DFT results

HSE06 hybrid DFT gives Ca on Ga's site next to Li on Ga's site in wurtzite GaN (P63mc) (charge -2, spin 1/2, about Cs symmetry, nucleus: Ga with 4 N at 1.90 to 1.96 Å, 1.9 Å from the atom with the most spin, mean of 2 alike) a ⁶⁹Ga quadrupolar coupling constant CQ of -10.2 MHz, a quadrupole asymmetry parameter of 0.52, a site spin magnetisation (Voronoi-cell integration) of -0.005 electrons, a site-projected net spin of s character (PAW sphere) of -0.006 electrons, a Np↑ − Np↓ in the atom's PAW sphere of -0.013 electrons and a Nd↑ − Nd↓ in the atom's PAW sphere of 0.010 electrons.